Computed values

crystal, space group, method, remark, result
Ba1 Ca1 Co2 Fe2 O7, P1, HSE06, -, maximum absolute site-projected moment within Fe spheres 3.74 μ_B; maximum absolute site-projected moment within Co spheres 2.44 μ_B; maximum absolute site-projected moment within O spheres 0.26 μ_B
Sr2CrReO6, Fm-3m, r2SCAN+U, -, ⟨q_Bader⟩(Sr) 1.63 e; ⟨q_Bader⟩(Cr) 1.90 e; ⟨q_Bader⟩(Re) 2.53 e; ⟨q_Bader⟩(O) -1.28 e
Li2PaIrO6, R-3, r²SCAN, -, electron effective mass m* 6.50 m_e
Al1 Pd6 Pt2, C2/m, r²SCAN, -, ⟨q_Bader⟩(Pd) -0.27 e; ⟨q_Bader⟩(Pt) -0.17 e; ⟨q_Bader⟩(Al) 1.98 e
B1 Mo4 Zr9, P6₃/mmc, r²SCAN, -, shear modulus G 47.6 GPa; Young's modulus 128 GPa; Poisson's ratio 0.34; crystal density 7.30 g/cm³; incompressibility K 136 GPa; universal anisotropic index 0.09
Au1 Cr2 Pt9, P4/mmm, r²SCAN, -, nearest-neighbour Cr–Pt distance 2.71 Å; minimum Pt–Pt interatomic distance 2.74 Å; nearest-neighbour Pt–Au distance 2.78 Å
Co1 Hf1 In1 Rh1, F-43m, r²SCAN, -, colour parameter L* 74; CIELAB a* -5; yellowness (b*) 3; C* (CIELAB color) 6
C1 O3 S3 Sc8, R-3m, r²SCAN, "metallic, and in good metals electrons carry most of the heat", B/G 1.47; longitudinal sound velocity vL 7.87 km s⁻¹; transverse sound velocity 4.70 km s⁻¹; average sound velocity 5.20 km s⁻¹; ΘD 630 K; minimum lattice thermal conductivity κ_min 1.6 W/m·K
MgIn5Sn2, Pbam, r²SCAN, -, density of states at the Fermi level with spin-orbit coupling 0.46 per eV per atom
HfTa5Mn6, Cmmm, r²SCAN, -, ⟨q_Bader⟩(Hf) 1.27 e; ⟨q_Bader⟩(Ta) 0.69 e; ⟨q_Bader⟩(Mn) -0.79 e
As2 Gd1 K2 O8 Rb1, P-3m1, r²SCAN, -, in-plane electron effective mass m*ab 2.2 m_e; electron effective mass along c 2.3 m_e
Ni5As, C2/m, r²SCAN, -, nearest-neighbour Ni–As distance 2.28 Å
C₈H₆Mn₂O₆S₃, P2₁/m, r2SCAN+rVV10 shifted to the HSE06 gap, -, refractive index in the long-wavelength limit 1.88; optical permittivity ε_opt 3.52; index of refraction n for 589 nm light 1.93; optical anisotropy Δn in the long-wavelength limit 0.042; birefringence at a wavelength of 589 nm 0.052; Abbe number (νd) 22
SrB2Se4, P21/c, r²SCAN, -, energy spacing of the two uppermost valence bands 0.00 eV
Ni1 Pt2 V1, I4/mmm, r²SCAN, -, interband contribution to ε2 at 0.5 eV 69; interband contribution to ε2 at 0.75 eV 63; interband contribution to ε2 at 1 eV 57; interband contribution to ε2 at 1.25 eV 51; interband contribution to ε2 at 1.5 eV 40; interband contribution to ε2 at 2 eV 41
NaTlSO4, P31c, r²SCAN, -, nearest-neighbour S–O distance 1.48 Å; nearest-neighbour Na–O distance 2.20 Å; nearest-neighbour Tl–O distance 2.81 Å
Al2 In3 Ti3, P-62m, r²SCAN, -, net magnetization 0.00 μB per atom
Ge6 Os7 Yb4, Im-3m, r²SCAN, -, volume 16.6 A^3/atom
LaMgPt, Pnma, r²SCAN, -, product of resistivity and electron mean free path along the least favourable axis 30.7 ×10⁻¹⁶ Ω m²
Cu1 Pt1 Rh1 Ti1, Pmmm, r²SCAN, -, ⟨q_Bader⟩(Ti) 1.59 e; ⟨q_Bader⟩(Rh) -0.63 e; ⟨q_Bader⟩(Pt) -1.04 e; ⟨q_Bader⟩(Cu) 0.08 e
Ba1 Ce1 O8 V2, P-3m1, r²SCAN, -, electron effective mass for density of states calculations 46 m_e; effective density of states at the conduction band edge at 300 K 7.9e+21 cm^-3; E_CB2 − E_CB1 0.11 eV; mh 2.2 m_e; hole density-of-states effective mass 3.7 m_e; Nv at 300 K 1.8e+20 cm^-3
Ca4Pd2Pt, R-3m, r²SCAN, -, volume-specific absorption cross-section σ_abs/V of a small sphere in H₂O (400–700 nm) 30 μm²/μm³; volume-specific absorption cross-section σ_abs/V of a small sphere in H₂O (700–1350 nm) 7.1 μm²/μm³
Fe2 Ga3 Y1, Cmcm, r²SCAN, -, net magnetization 0.00 μB per atom
AgCdMnCl6, P-31c, HSE06, -, calculated band gap Eg 0.00 eV
Cr2 Ge1 Pt9, P4/mmm, r²SCAN, -, average Bader volume of Cr 9.5 Å³; average Bader volume of Pt 16.5 Å³; average Bader volume of Ge 11.9 Å³
La5 Pt1 Sb2, Pbam, r2SCAN+rVV10, -, EFG Vzz (Sb) -3.92 ×10²¹ V/m²; asymmetry parameter of the electric field gradient at Sb 0.34; absolute value of the nuclear quadrupole coupling constant of antimony 51.4 MHz; Sb NQR frequency ν_NQR (highest line) 15.1 MHz
C₁₁H₈O₄, P-1, HSE06, -, calculated band gap Eg 3.16 eV
Mn2 Ta1 Ti3, P4/mmm, r²SCAN, -, electron occupation of the 3d subshell per titanium atom 2.9; occupied Ti 3d band centre relative to EF -1.66 eV; electron occupation of the 5d subshell per tantalum atom 4.2; occupied Ta 5d band centre relative to EF -1.69 eV; electron occupation of the 3d subshell per manganese atom 6.0; occupied Mn 3d band centre relative to EF -1.59 eV
Mn2 Ti6 V1, C2/m, r²SCAN, -, average Bader volume of Ti 14.7 Å³; average Bader volume of V 15.2 Å³; average Bader volume of Mn 19.6 Å³
Ca3 Hf2 P6 Zr1, C2/m, r²SCAN, -, PDOS(EF) of calcium 3d orbitals per eV per atom of Ca 0.071; PDOS(EF) of hafnium 5d orbitals per eV per atom of Hf 0.13; PDOS(EF) of zirconium 4d orbitals per eV per atom of Zr 0.17; PDOS(EF) of phosphorus 3p orbitals per eV per atom of P 0.093
Au6 Pd1 V1, P4/mmm, r²SCAN, -, nearest-neighbour V–Au distance 2.83 Å; minimum Au–Au interatomic distance 2.86 Å; nearest-neighbour Pd–Au distance 2.88 Å
Ag1 In2, Fm-3m, r²SCAN, -, elastic constant C11 72.1 GPa; elastic constant C12 46.5 GPa; elastic constant C44 21.2 GPa